First-principles data

PET-OMat-S (machine-learned potential) gives NaBrF2 (R-3m) a volume of 19.2 Å³/atom.

r²SCAN predicts that PtCu2Al3 (P-3m1) has a density of 8.318 g/cm³, a mean distance to the nearest neighbour of 2.544 Å, a lattice constant a of 4.237 Å, a lattice constant c of 5.177 Å and a mean distance from the Pt site to its 8 nearest neighbours of 2.596 Å.

GW (G₀W₀@r2SCAN) predicts that ilmenite-type cadmium metastannate has a calculated smallest direct gap of 2.806 eV. Experiment gives it a band gap of 3.07 eV (ilmenite).

rVV10 predicts that rhenium(VI) fluoride (R-3) (under 1 GPa) has a density of states within about 0.2 eV of the Fermi level of 1.005 states/eV per atom, a spin polarisation near the Fermi level of 99.94 % and a largest spin moment on one atom of 0.543 μB.

BEEF-vdW predicts that Ru4RhNi (P3m1) (at 7.5 GPa) has a calculated band gap of 0.00 eV.

PBEsol+DMFT gives TiCo8 (I4/mmm) ([001] axis strained by -2.4%, remaining dimensions unchanged) a largest lasting moment of a d shell in the paramagnet of 0.511 μB, a largest instantaneous moment of a d shell of 1.610 μB and a mass enhancement of the quasiparticles of 1.810.

evGW0@r2SCAN predicts that CsAgCdTe2 (I-4m2) has an onset of strong absorption (10 per μm) of 3.407 eV, a reflectance at 589 nm of 21.34 %, a refractive index at 589 nm of 2.717, an extinction coefficient at 589 nm of 0.009, a refractive index at 193 nm of 1.923 and an extinction coefficient at 193 nm of 2.180.

evGW0@r2SCAN predicts that ordered LaTa0.5Nb0.5O4 (C2) (ε_biax = -0.8% in the (100) plane) has a calculated band gap of 5.88 eV.